Calculated properties

PaSe (P-6m2) by r2SCAN -> magnetic moment 0.00 μB/atom
NaTcO4 (P4/nbm) by r2SCAN -> enthalpy of formation -1.65 eV atom⁻¹